DFT results

r2SCAN run on Ca₂ScAlSe₅ (space group Cmc2₁) finished: unsigned quadrupole coupling constant (QCC) of Al = 5.20 MHz, highest ν_NQR(Al) = 1.46 MHz
r2SCAN run on Sc₈C₃S₄F (space group R-3m) finished: bulk modulus K = 120 GPa
r2SCAN run on CaBi₂NbO₈ (space group Cmmm) finished: electric field gradient (EFG) Vzz at calcium nuclei = 4.03 ×10²¹ V/m², calcium electric field gradient (EFG) asymmetry parameter = 0.33, unsigned quadrupole coupling constant (QCC) of Ca = 3.98 MHz, highest ν_NQR(Ca) = 0.843 MHz, electric field gradient (EFG) Vzz at bismuth nuclei = 16.5 ×10²¹ V/m², bismuth electric field gradient (EFG) asymmetry parameter = 0.65
r²SCAN+U run on LiFe₂P₃O₁₀ (space group P2₁/m) finished: average Bader charge of Li = 0.92 e, average Bader charge of Fe = 1.56 e, average Bader charge of P = 3.88 e, average Bader charge of O = -1.57 e